DFT results

As replacing In (As_In) in indium antimonide in #156 (sublattice concentration 1/18) was studied in r2SCAN+rVV10 (remark: doubtful: it includes the strain energy of another functional's geometry), where its substitution energy E_sub equals 1.55 eV. Within HISS, Cs2V5O13 in #107 is found to have a calculated energy gap between occupied and unoccupied states of 3.307 eV and a maximum local spin moment of 0.748 Bohr magnetons. Within PBEsol, Te replacing Ru (Te_Ru) in Ba2LaRuO6 in #148 (sublattice concentration 1/4) (remark: not the ground state) is found to have a total spin magnetic moment of the cell of 8 Bohr magnetons and a maximum local spin moment of 1.520 Bohr magnetons. The (100) surface of YbCuAs2 in P4/nmm (7.8 Å film) was studied in r2SCAN+SOC (remark: doubtful: it includes the strain energy of another functional's geometry), where its surface formation energy equals 0.97 J m-2. Cd2HfSnO6 in #146 was studied in r2SCAN, where its a equals 5.535 Å and its unit cell dimension c equals 14.21 Å. Mg2Pb3Se3TeS in Imm2 was studied in PET-OMat-S (machine-learned potential), where its mean atomic volume equals 27.2 Å^3/atom. Within HSE06, Co2Pt2Cu3(100) surface in #12 (10.2 Å slab) is found to have a near-Fermi-level density of states (DOS, window half-width ≈ 0.2 eV) of 0.378 states/eV per atom, a DOS spin polarization near EF of -27.26 % and a maximum local spin moment of 2.460 Bohr magnetons. Within PBEsol, YPtAl(010) surface in #62 (8.7 Å slab) is found to have a near-Fermi-level density of states (DOS, window half-width ≈ 0.2 eV) of 0.626 states/eV per atom.